Simulation summary

formula, case, method, surface interlayer relaxation Δd12/d0 (negative for contraction) [%]
"Al-terminated C15 Al2La(100) with a flat, clean surface", primitive surface cell, DFT-r2SCAN, -40.9